Simulation summary

Within DFT (r2SCAN), Si_Sb in La2YSb2 in P4/mbm, #127 (1 in 16) is found to have a substitution energy E_sub of 1.11 eV. Within DFT (LDA), As substituting for N (site 3 of 7) in Sc4In3N7 in Imm2 (1 in 14) (remark: doubtful: it includes the strain energy of another functional's geometry) is found to have a substitution energy E_sub of 4.06 eV. Within DFT (r2SCAN), Mo_Nb in Hf4NbC4 in I4/m, #87 (1 in 4) is found to have a substitution energy E_sub of 0.88 eV. Within DFT (LDA), S_As (site 2 of 3) in Ga7P4As3 in Cm, #8 (1 in 9) (remark: doubtful: it includes the strain energy of another functional's geometry) is found to have a substitution energy E_sub of 0.05 eV. Within mBEEF, Ni_Pb in scrutinyite (PbO2) (1 in 8) (remark: doubtful: it includes the strain energy of another functional's geometry) is found to have a substitution energy E_sub of 1.63 eV. Within DFT (LDA), S_Se (site 4 of 4) in ordered W0.75Mo0.25Se2 in P-6m2, #187 (1 in 24) (remark: doubtful: it includes the strain energy of another functional's geometry) is found to have a substitution energy E_sub of -0.81 eV. Within DFT-PBEsol, Na_V in Cu3Au-type VIr3 (1 in 8) is found to have a substitution energy E_sub of 3.37 eV. Within DFT (LDA), In_Al in Sc9ZrAl2 in P4/mmm, #123 (1 in 4) (remark: doubtful: it includes the strain energy of another functional's geometry) is found to have a substitution energy E_sub of -0.31 eV. Within SOGGA, Er substituting for Ti in B2 TiRu in Pm-3m (1 in 16) (remark: doubtful: it includes the strain energy of another functional's geometry) is found to have a substitution energy E_sub of 1.75 eV. Within DFT-PBEsol, In_Au in Ca4AuGa3 in Pmm2, #25 (1 in 4) is found to have a substitution energy E_sub of 0.62 eV. Bi_Sn (site 2 of 4) in SnGe2 in Pmm2, #25 (1 in 8) was studied in hybrid DFT (HSE06) (remark: doubtful: it includes the strain energy of another functional's geometry), where its substitution energy E_sub equals 0.88 eV. In_Sn in ζ-Cu10Sn3 in P63/m, #176 (1 in 6) was studied in hybrid DFT (HSE06) (remark: doubtful: it includes the strain energy of another functional's geometry), where its substitution energy E_sub equals -0.18 eV. Mg_Fe in Heusler Co2FeSi (1 in 8) was studied in SevenNet-0 (machine-learned potential), where its substitution energy E_sub equals 0.35 eV. Within DFT (r2SCAN), Ga substituting for Ge (site 2 of 2) in Sn2GeSi5 in P3m1 (1 in 6) is found to have a substitution energy E_sub of 0.10 eV. Sn_As in Sb2AsS2 in C2/m, #12 (1 in 6) was studied in HSE06+D3(BJ) (remark: doubtful: it includes the strain energy of another functional's geometry), where its substitution energy E_sub equals 0.84 eV. W_Ta in Na2LiTaS4 in P-42m, #111 (1 in 4) was studied in DFT-PBEsol, where its substitution energy E_sub equals 2.50 eV. Within HSE06+D3(BJ), Hg substituting for In (next to 1 In and 3 Se) in In2GaSe3 in C2/m (1 in 12) (remark: doubtful: it includes the strain energy of another functional's geometry) is found to have a substitution energy E_sub of 1.64 eV. Si substituting for Al (site 2 of 4) in Hf3NbAl8 in Cm (1 in 24) was studied in DFT (r2SCAN), where its substitution energy E_sub equals 0.53 eV. Au_Rh (site 1 of 2) in Ca2Rh4NiB4 in Fmmm, #69 (1 in 12) was studied in SOGGA (remark: doubtful: it includes the strain energy of another functional's geometry), where its substitution energy E_sub equals 1.52 eV. Within DFT-PBEsol, Mn_Ni in BaNi2Cu3 in Cmcm, #63 (1 in 8) is found to have a substitution energy E_sub of 0.51 eV. Ga_Si in LiNi2Si in Fm-3m, #225 (1 in 8) was studied in DFT-PBEsol, where its substitution energy E_sub equals 0.80 eV. Within DFT (r2SCAN), Sb_W in ε-Fe2N-type W2C (1 in 18) is found to have a substitution energy E_sub of 4.17 eV. Within PET-OMat-S (machine-learned potential), Zn substituting for Al (site 1 of 2) in Ba2AlTaO6 in R-3m (1 in 4) is found to have a substitution energy E_sub of 4.76 eV. Within r²SCAN+rVV10, Zn_Al in a sheet of AlCl3 (1 in 8) is found to have a substitution energy E_sub of 4.13 eV.